DFT results

Task: estimate the r2SCAN meta-GGA result for LiZnInF6 (space group P42nm).
Answer: electron effective mass 0.56 mₑ

Q: What does r2SCAN meta-GGA give for MoPt2Si3 (space group Pmc21)?
A: The computed Eg (with SOC) is 0.00 eV.

Task: estimate the HSE06 hybrid DFT result for Nd2ScRhO6 (space group P21/c) (remark: 4f levels left out).
Answer: computed energy gap 3.61 eV

Q: What does r2SCAN+U give for Cu2CoFe3(PO4)6 (space group P1)?
A: The Cu 3d contribution to N(EF) in states per eV per Cu atom is 0.077, the Co 3d contribution to N(EF) in states per eV per Co atom is 0.16, the Fe 3d contribution to N(EF) in states per eV per Fe atom is 0.14, the P 3p contribution to N(EF) in states per eV per P atom is 0.005 and the O 2p contribution to N(EF) in states per eV per O atom is 0.28.

Q: What does r2SCAN meta-GGA give for ErIrSn (space group P-62m)?
A: The absorptive part ε2 of the interband dielectric function averaged from 800 to 2500 nm is 23.

Task: estimate the r2SCAN+SOC result for Ba2ThBe2As4 (space group C2/m).
Answer: spin splitting of the valence band 0.00 meV, linear-in-k valence-band spin-splitting parameter 0.00 eV Å, spin splitting of the conduction band 0.00 meV and spin-splitting coefficient α for conduction electrons 0.00 eV Å

Q: What does r2SCAN meta-GGA give for BaAgScS3 (space group P21/m)?
A: The stiffness matrix element C11 is 67.4 GPa, the stiffness matrix element C12 is 33.9 GPa, the stiffness matrix element C13 is 43.4 GPa, the stiffness matrix element C22 is 113 GPa, the stiffness matrix element C23 is 39.3 GPa and the stiffness matrix element C33 is 101 GPa.

Q: What does r2SCAN+rVV10 give for C32H28F6N8O4Zn (space group P-1)?
A: The energy separation between the two highest valence bands is 0.00 eV.